First-principles data

Q: What does HSE06 give for a Ti–Si defect pair (Ti_Si–Si_C) in 4H-SiC (4H polytype, charge +1, spin 1/2, on the quasi-cubic site of C and the quasi-cubic site of Si, about C3v symmetry, nucleus: Si with 4 C at 1.89 to 1.90 Å, 3.36 Å from the atom with the most spin) (remark: the isotropic part lacks core polarization)?
A: The isotropic ²⁹Si hyperfine coupling a is -15.9 MHz and the axial ²⁹Si hyperfine coupling b (A∥ = a + 2b) is -0.34 MHz.

Task: estimate the r2SCAN on HSE06 geometries result for Zn on Si's site next to interstitial Cr in diamond cubic Si [Fd-3m] (charge 0, spin 2, about Cs symmetry, nucleus: Si with 3 Si at 2.34 to 2.36 Å, 1 Zn at 2.53 Å and 1 Cr at 2.61 Å, 2.61 Å from the atom with the most spin, mean of 2 alike) (remark: the isotropic part lacks core polarization).
Answer: isotropic ²⁹Si hyperfine coupling a 18.4 MHz and axial ²⁹Si hyperfine coupling b (A∥ = a + 2b) 2.74 MHz